Computed values

According to r²SCAN+rVV10, C8H6Br2I3S6 (space group Cmcm) has a volume of 18.8 Å^3/atom. According to r²SCAN+rVV10, NpInLiBr6 (space group P-31c) has a volume of 33.0 Å^3/atom. According to r2SCAN, Cu3BiK2F12 (space group R-3m) has a volume of 14.2 Å^3/atom. At the r2SCAN level, TiHfB3 (space group Cmcm) shows a volume of 10.2 Å^3/atom. According to r2SCAN, Rh3PtSn (space group P-1) has a volume of 15.2 Å^3/atom. At the r²SCAN+U level, WYSrBaO6 (space group P2) shows a volume of 14.5 Å^3/atom. At the r2SCAN level, LaIrPtGa5 (space group Imm2) shows a volume of 18.6 Å^3/atom. At the r2SCAN level, Ir3Co5La16 (space group Cm) shows a volume of 32.0 Å^3/atom. At the r²SCAN+rVV10 level, PbPdBr5 (space group C2/c) shows a volume of 30.5 Å^3/atom. According to r²SCAN+U+rVV10, SnCrMgCl6 (space group Cc) has a volume of 24.6 Å^3/atom. According to r²SCAN+rVV10, Ag5Te2Se (space group C2/c) has a volume of 25.2 Å^3/atom. At the r2SCAN level, trimanganese diphosphide (Mn3P2) (space group P-4m2) shows a volume of 15.0 Å^3/atom. At the r²SCAN+U+rVV10 level, VRb4Br6 (space group R-3c) shows a volume of 34.6 Å^3/atom. At the r2SCAN level, InZn2Rh4Hf (space group P4/mmm) shows a volume of 15.0 Å^3/atom. According to r²SCAN+rVV10, Zr3Hf2P2Te4 (space group R-3m) has a volume of 23.3 Å^3/atom. At the r²SCAN+rVV10 level, Tl3RbI4 (space group Cmmm) shows a volume of 43.6 Å^3/atom.